Q: What does mTASK give for the (001) surface of rock-salt KBr [Fm-3m] (19.7 Å film)?
A: The ionization potential (IP) is 6.33 eV.
As measured, KBr (Fm-3m) has an ionisation energy of 8.37 eV (photoelectric threshold).

Task: estimate the HSE06 result for the (101) Ge surface [P42/mnm, #136] (9.7-Å-thick slab passivated with hydrogen).
Answer: ionization potential (IP) 5.38 eV